First-principles data

Calculations on the reactant complex (RC) for the abstraction YCl3(g) + H(g) → YCl2(g) + HCl(g) (doublet) with ωB97X-D3(BJ) yield an entropy at 298 K and 1 bar relative to the separated reactants of -82.4 J/(mol K), a Y-H distance (additional bond between the two reactants) of 2.22 Å, a Y-H Mayer bond order (additional bond between the two reactants) of 0.38, a total Hirshfeld charge on the first reactant's atoms of -0.02 e and a net spin population on the first reactant's atoms of 0.50. With ωB97X-D3(BJ), we obtain for the reactant complex of the gas-phase reaction Hf(N(CH3)2)4 + Si(OH)(NH2)3 → Hf(OSi(NH2)3)(N(CH3)2)3 + HN(CH3)2 (singlet; second reactant: a molecular model of a silanol on nitride; surface modeled: silicon nitride) an entropy at 298 K and 1 bar relative to the separated reactants of -214.2 J/(mol K), a Hf-N distance (additional bond between the two reactants) of 2.50 Å, a Hf-N Mayer bond order (additional bond between the two reactants) of 0.33 and a total Hirshfeld charge on the first reactant's atoms of -0.06 e. With ωB97X-D3(BJ), we obtain for the gas-phase SiH(CH3)3···AlH3 adduct formed prior to ligand exchange to SiH2(CH3)2 and AlH2(CH3) (singlet) an entropy at 298 K and 1 bar relative to the separated reactants of -118.6 J/(mol K), a Si-Al distance (additional bond between the two reactants) of 3.04 Å, a Si-Al Mayer bond order (additional bond between the two reactants) of 0.16, a H-Al distance (additional bond between the two reactants) of 1.86 Å, a H-Al Mayer bond order (additional bond between the two reactants) of 0.23 and a total Hirshfeld charge on the first reactant's atoms of 0.20 e. With ωB97X-D3(BJ), we obtain for the post-reactive complex in the gas-phase reaction of SiCl(CH3)3 with N2H4 to give Si(CH3)3(NHNH2) and HCl (singlet) an entropy at 298 K and 1 bar relative to the separated reactants of -146.7 J/(mol K) and a total Hirshfeld charge on the first reactant's atoms of -0.22 e. Calculations on the product adduct in the gas-phase ligand-exchange reaction of MoCl4 with Zn(C2H5)2 to give Mo(C2H5)Cl3 and Zn(C2H5)Cl (triplet) with ωB97X-D3(BJ) yield an entropy at 298 K and 1 bar relative to the separated reactants of -180.7 J/(mol K), a Mo-C distance (additional bond between the two reactants) of 2.47 Å, a Mo-C Mayer bond order (additional bond between the two reactants) of 0.24, a Mo-H distance (additional bond between the two reactants) of 2.06 Å, a Mo-H Mayer bond order (additional bond between the two reactants) of 0.20 and a Cl-Zn distance (shorter additional bond between the two reactants) of 2.55 Å. With ωB97X-D3(BJ), we obtain for an intermediate of the gas-phase ligand exchange Rh(acac)(cod) + BH3 → RhH(cod) + BH2OC(CH3)(CHC(CH3)(O)) (singlet, with both the old and the new bonds; acac: acetylacetonate, cod: 1,5-cyclooctadiene) an entropy at 298 K and 1 bar relative to the separated reactants of -144.7 J/(mol K), a Rh-B distance (additional bond between the two reactants) of 2.27 Å, a Rh-B Mayer bond order (additional bond between the two reactants) of 0.20, a Rh-H distance (additional bond between the two reactants) of 1.90 Å, a Rh-H Mayer bond order (additional bond between the two reactants) of 0.20 and a total Hirshfeld charge on the first reactant's atoms of 0.26 e. With ωB97X-D3(BJ), we obtain for the reactant complex of the gas-phase oxidative addition Ir(acac)(CO) + H2O → IrH(acac)(OH)(CO) (singlet; acac: acetylacetonate) an entropy at 298 K and 1 bar relative to the separated reactants of -144.2 J/(mol K) and a total Hirshfeld charge on the first reactant's atoms of -0.24 e. With ωB97X-D3(BJ), we obtain for the gas-phase complex formed between AlCl3 and (CH3)3CNH2 before protolysis releases HCl and leaves Al((CH3)3CNH)Cl2 (singlet) an entropy at 298 K and 1 bar relative to the separated reactants of -166.6 J/(mol K) and a total Hirshfeld charge on the first reactant's atoms of -0.35 e. Calculations on the reactant-complex minimum on the gas-phase potential energy surface for the oxidative addition RhCl(PF3) + HCl → RhHCl2(PF3) (triplet) with ωB97X-D3(BJ) yield an entropy at 298 K and 1 bar relative to the separated reactants of -116.2 J/(mol K), a total Hirshfeld charge on the first reactant's atoms of -0.04 e and a net spin population on the first reactant's atoms of 1.94. Calculations on the reactant-complex minimum on the gas-phase potential energy surface for Si(CH3)3(OCH3) + Si(NH2)(OSiH3)3 → Si(CH3)3(NH2) + Si(OCH3)(OSiH3)3 (singlet; second reactant: a molecular model of an amino group on oxide; surface modeled: silicon oxynitride) with ωB97X-D3(BJ) yield an entropy at 298 K and 1 bar relative to the separated reactants of -199.8 J/(mol K) and a total Hirshfeld charge on the first reactant's atoms of 0.10 e. With ωB97X-D3(BJ), we obtain for the product complex of the gas-phase protolysis Rh(CH2CHCH2)3 + CH3CH(CH3)OH → Rh(CH3CH(CH3)O)(CH2CHCH2)2 + CH3CHCH2 (singlet) an entropy at 298 K and 1 bar relative to the separated reactants of -183.0 J/(mol K) and a total Hirshfeld charge on the first reactant's atoms of 0.31 e. Calculations on the product adduct in the gas-phase ligand-exchange reaction of AlF3 with Al(CH3)2Cl to give AlClF2 and Al(CH3)2F (singlet) with ωB97X-D3(BJ) yield an entropy at 298 K and 1 bar relative to the separated reactants of -173.2 J/(mol K), a F-Al distance (additional bond between the two reactants) of 1.87 Å, a F-Al Mayer bond order (additional bond between the two reactants) of 0.50 and a total Hirshfeld charge on the first reactant's atoms of -0.05 e. Calculations on an intermediate of the gas-phase ligand exchange ScBr3 + AlH3 → ScHBr2 + AlH2Br (singlet, with both the old and the new bonds) with ωB97X-D3(BJ) yield an entropy at 298 K and 1 bar relative to the separated reactants of -137.3 J/(mol K), a Sc-Al distance (additional bond between the two reactants) of 3.05 Å, a Sc-Al Mayer bond order (additional bond between the two reactants) of 0.21 and a total Hirshfeld charge on the first reactant's atoms of 0.05 e. Calculations on the product adduct in the gas-phase ligand-exchange reaction of WO2Cl2 with Zn(C2H5)2 to give WO2(C2H5)Cl and Zn(C2H5)Cl (singlet) with ωB97X-D3(BJ) yield an entropy at 298 K and 1 bar relative to the separated reactants of -175.3 J/(mol K), a O-Zn distance (additional bond between the two reactants) of 2.03 Å, a O-Zn Mayer bond order (additional bond between the two reactants) of 0.40 and a total Hirshfeld charge on the first reactant's atoms of -0.28 e. With ωB97X-D3(BJ), we obtain for the reactant complex of the gas-phase oxidative addition RhCl(CO)2 + CH3CH2I → Rh(C2H5)ClI(CO)2 (singlet) an entropy at 298 K and 1 bar relative to the separated reactants of -168.0 J/(mol K) and a total Hirshfeld charge on the first reactant's atoms of -0.24 e. With ωB97X-D3(BJ), we obtain for the reactant complex of the gas-phase abstraction Pt(CH3)3Cp + OH → Pt(CH2)(CH3)2Cp + H2O (doublet) an entropy at 298 K and 1 bar relative to the separated reactants of -128.0 J/(mol K), a total Hirshfeld charge on the first reactant's atoms of 0.03 e and a net spin population on the first reactant's atoms of 0.04. With ωB97X-D3(BJ), we obtain for an intermediate formed when TaCl5 undergoes gas-phase ligand exchange with AlH3 to yield TaHCl4 and AlH2Cl (singlet, with both the old and the new bonds) an entropy at 298 K and 1 bar relative to the separated reactants of -143.6 J/(mol K), a Ta-Al distance (additional bond between the two reactants) of 3.08 Å, a Ta-Al Mayer bond order (additional bond between the two reactants) of 0.20 and a total Hirshfeld charge on the first reactant's atoms of 0.06 e. With ωB97X-D3(BJ), we obtain for an intermediate of the gas-phase reaction Ru(C2H5)Cp(CO)2 + B(OH)(OSiH3)2 → Ru(OB(OSiH3)2)Cp(CO)2 + C2H6 (singlet, whose only reacting bonds are the old Ru-C and the new H-C; second reactant: a molecular model of boron's hydroxyl; surface modeled: silica) an entropy at 298 K and 1 bar relative to the separated reactants of -172.3 J/(mol K), a Ru-H distance (additional bond between the two reactants) of 1.86 Å, a Ru-H Mayer bond order (additional bond between the two reactants) of 0.20 and a total Hirshfeld charge on the first reactant's atoms of 0.68 e. Calculations on the reactant complex of the gas-phase reaction MoH2Cp2 + Si(OH)(OSiH3)3 → MoHCp2(OH) + SiH(OSiH3)3 (singlet; second reactant: a molecular model of a lone silanol; surface modeled: silica) with ωB97X-D3(BJ) yield an entropy at 298 K and 1 bar relative to the separated reactants of -203.3 J/(mol K) and a total Hirshfeld charge on the first reactant's atoms of 0.15 e. With ωB97X-D3(BJ) (ωB97X-V for some structures), we obtain for the reactant complex of the gas-phase oxidative addition Ru(PhEt) + H2O → RuH(PhEt)(OH) (triplet; PhEt: ethylbenzene) an entropy at 298 K and 1 bar relative to the separated reactants of -123.5 J/(mol K). Calculations on the product adduct in the gas-phase ligand-exchange reaction of PtCl2(CO)2 with AlH3 to give PtHCl(CO)2 and AlH2Cl (singlet) with ωB97X-D3(BJ) yield an entropy at 298 K and 1 bar relative to the separated reactants of -127.1 J/(mol K), a Pt-Al distance (additional bond between the two reactants) of 2.69 Å, a Pt-Al Mayer bond order (additional bond between the two reactants) of 0.36 and a total Hirshfeld charge on the first reactant's atoms of 0.04 e. With ωB97X-D3(BJ), we obtain for the reactant complex of the gas-phase ligand exchange AlH(CH3)2 + Zn(C2H5)2 → Al(C2H5)(CH3)2 + ZnH(C2H5) (singlet) an entropy at 298 K and 1 bar relative to the separated reactants of -180.7 J/(mol K), a Al-Zn distance (additional bond between the two reactants) of 2.51 Å, a Al-Zn Mayer bond order (additional bond between the two reactants) of 0.16, a C-Zn distance (additional bond between the two reactants) of 2.61 Å, a C-Zn Mayer bond order (additional bond between the two reactants) of 0.15 and a total Hirshfeld charge on the first reactant's atoms of -0.19 e. With ωB97X-D3(BJ), we obtain for the product complex of the gas-phase ligand exchange Ru(CH3)Cp(CO)2 + BH3 → RuHCp(CO)2 + BH2CH3 (singlet) an entropy at 298 K and 1 bar relative to the separated reactants of -138.4 J/(mol K), a Ru-B distance (additional bond between the two reactants) of 2.78 Å, a Ru-B Mayer bond order (additional bond between the two reactants) of 0.17 and a total Hirshfeld charge on the first reactant's atoms of 0.26 e. With ωB97X-D3(BJ), we obtain for the reactant complex of the gas-phase reaction Ru(C2H5)Cp(CO)2 + Si(OH)(OSiH3)3 → RuCp(OH)(CO)2 + Si(OSiH3)3(CH2CH3) (singlet; second reactant: a molecular model of a lone silanol; surface modeled: silica) an entropy at 298 K and 1 bar relative to the separated reactants of -202.7 J/(mol K) and a total Hirshfeld charge on the first reactant's atoms of 0.04 e. With ωB97X-D3(BJ), we obtain for the reactant complex of the gas-phase silylation CuCl + Si2Cl6 → Cu(SiCl3) + SiCl4 (singlet) an entropy at 298 K and 1 bar relative to the separated reactants of -131.2 J/(mol K), a Cu-Cl distance (additional bond between the two reactants) of 2.23 Å, a Cu-Cl Mayer bond order (additional bond between the two reactants) of 0.48 and a total Hirshfeld charge on the first reactant's atoms of -0.22 e. With ωB97X-D3(BJ), we obtain for the product complex of the gas-phase ligand exchange NbF5 + Al(C2H5)3 → Nb(C2H5)F4 + Al(C2H5)2F (singlet) an entropy at 298 K and 1 bar relative to the separated reactants of -179.6 J/(mol K), a F-Al distance (additional bond between the two reactants) of 1.84 Å, a F-Al Mayer bond order (additional bond between the two reactants) of 0.53 and a total Hirshfeld charge on the first reactant's atoms of -0.08 e. With ωB97X-D3(BJ), we obtain for the product complex of the gas-phase reaction RuCp2 + Si(OH)(NH2)3 → Ru(OSi(NH2)3)Cp + CpH (singlet; second reactant: a molecular model of a silanol on nitride; surface modeled: silicon nitride) an entropy at 298 K and 1 bar relative to the separated reactants of -181.7 J/(mol K), a Ru-N distance (additional bond between the two reactants) of 2.15 Å, a Ru-N Mayer bond order (additional bond between the two reactants) of 0.48 and a total Hirshfeld charge on the first reactant's atoms of 0.20 e. Calculations on an intermediate of the gas-phase ligand exchange Ru(C2H5)Cp(CO)2 + Al(CH3)3 → Ru(CH3)Cp(CO)2 + Al(C2H5)(CH3)2 (singlet, with both the old and the new bonds) with ωB97X-D3(BJ) yield an entropy at 298 K and 1 bar relative to the separated reactants of -199.2 J/(mol K), a Ru-Al distance (additional bond between the two reactants) of 2.54 Å, a Ru-Al Mayer bond order (additional bond between the two reactants) of 0.32, a H-Al distance (additional bond between the two reactants) of 1.93 Å, a H-Al Mayer bond order (additional bond between the two reactants) of 0.13 and a total Hirshfeld charge on the first reactant's atoms of 0.14 e. Calculations on the product complex of the gas-phase reaction WF6 + Si(OH)(OSiH3)3 → W(OSi(OSiH3)3)F5 + HF (singlet; second reactant: a molecular model of a lone silanol; surface modeled: silica) with ωB97X-D3(BJ) yield an entropy at 298 K and 1 bar relative to the separated reactants of -171.4 J/(mol K) and a total Hirshfeld charge on the first reactant's atoms of -0.06 e. Calculations on the reactant complex of the gas-phase reaction CoCp(CO) + Si(OH)(CH3)(OSiH3)2 → CoH(OSi(CH3)(OSiH3)2)Cp(CO) (triplet; second reactant: a molecular model of a silanol beside a methyl; surface modeled: a low-k organosilicate) with ωB97X-D3(BJ) yield an entropy at 298 K and 1 bar relative to the separated reactants of -191.8 J/(mol K), a Co-Si distance (additional bond between the two reactants) of 2.98 Å, a Co-Si Mayer bond order (additional bond between the two reactants) of 0.16, a Co-H distance (additional bond between the two reactants) of 1.93 Å, a Co-H Mayer bond order (additional bond between the two reactants) of 0.16 and a total Hirshfeld charge on the first reactant's atoms of -0.15 e. Calculations on the product adduct in the gas-phase ligand-exchange reaction of TaF5 with AlCl3 to give TaClF4 and AlCl2F (singlet) with ωB97X-D3(BJ) yield an entropy at 298 K and 1 bar relative to the separated reactants of -170.4 J/(mol K), a F-Al distance (additional bond between the two reactants) of 1.80 Å, a F-Al Mayer bond order (additional bond between the two reactants) of 0.64 and a total Hirshfeld charge on the first reactant's atoms of -0.02 e. With ωB97X-D3(BJ), we obtain for the pre-reaction complex of the gas-phase insertion MoOF4 + SiF2 → MoO(SiF3)F3 (singlet) an entropy at 298 K and 1 bar relative to the separated reactants of -150.5 J/(mol K), a Mo-F distance (additional bond between the two reactants) of 2.35 Å, a Mo-F Mayer bond order (additional bond between the two reactants) of 0.23 and a total Hirshfeld charge on the first reactant's atoms of 0.06 e.